{"compound": "InAu3Sn", "space_group": "Pmmn", "system": "(001) surface, 9.8 Å film", "method": "DFT-r2SCAN", "DOS near E_F (about ±0.2 eV) [states/eV per atom]": 0.321}
{"compound": "Ba3Ga4Si2(110)", "space_group": "C2/m", "system": "film 12.1 angstroms in thickness", "method": "DFT-HSE06", "DOS near E_F (about ±0.2 eV) [states/eV per atom]": 0.389}
{"compound": "Sc4Se3Si(100)", "space_group": "I4/mmm", "system": "film 13.5 angstroms in thickness", "method": "HSEsol", "DOS near E_F (about ±0.2 eV) [states/eV per atom]": 0.370}
{"compound": "In2LaYZn2(11-20)", "space_group": "P-3m1", "system": "film 4.6 angstroms in thickness", "method": "DFT-HSE06", "DOS near E_F (about ±0.2 eV) [states/eV per atom]": 0.530}
{"compound": "CaGa2Ni2(100)", "space_group": "P4/nmm", "system": "film 8.2 angstroms in thickness", "method": "rev-vdW-DF2", "DOS near E_F (about ±0.2 eV) [states/eV per atom]": 0.578}
{"compound": "ordered Mg0.5Zn0.5Ag(110)", "space_group": "Fm-3m", "system": "film 11.3 angstroms in thickness", "method": "DFT-HSE06", "DOS near E_F (about ±0.2 eV) [states/eV per atom]": 0.326}
{"compound": "CrV", "space_group": "Imma", "method": "DFT-PBEsol", "DOS near E_F (about ±0.2 eV) [states/eV per atom]": 0.797, "mean magnitude of the group velocity on the Fermi surface [10⁵ m/s]": 4.235}
{"compound": "FeIr2Rh", "system": "(100) film, about 8 Å thick ({110} on the underlying tetragonal axes)", "method": "DFT-HSE06", "DOS near E_F (about ±0.2 eV) [states/eV per atom]": 0.559, "spin polarisation in the vicinity of the Fermi level [%]": -15.08, "max. atomic spin moment m_s [Bohr magnetons]": 3.590}
{"compound": "FeHfIrTi", "space_group": "F-43m", "method": "DFT-r2SCAN", "DOS near E_F (about ±0.2 eV) [states/eV per atom]": 0.417, "mean magnitude of the group velocity on the Fermi surface [10⁵ m/s]": 4.066, "spin polarisation in the vicinity of the Fermi level [%]": 51.04, "max. atomic spin moment m_s [Bohr magnetons]": 1.835}
{"compound": "RuV4W", "system": "(110)-cut slab, t ≈ 8 Å, outermost Ru atoms replaced with Rh", "method": "DFT (LDA)", "DOS near E_F (about ±0.2 eV) [states/eV per atom]": 1.032, "spin polarisation in the vicinity of the Fermi level [%]": -0.47, "max. atomic spin moment m_s [Bohr magnetons]": 0.035}
{"compound": "Sc4InGeC2", "space_group": "P-6m2", "system": "(11-20) surface, 4.9 Å film", "method": "HSE12+SOC", "remark": "doubtful", "DOS near E_F (about ±0.2 eV) [states/eV per atom]": 0.168}
{"compound": "N2YZr(110)", "space_group": "P4/mmm", "system": "film 9.4 angstroms in thickness", "method": "DFT-HSE06", "DOS near E_F (about ±0.2 eV) [states/eV per atom]": 0.150}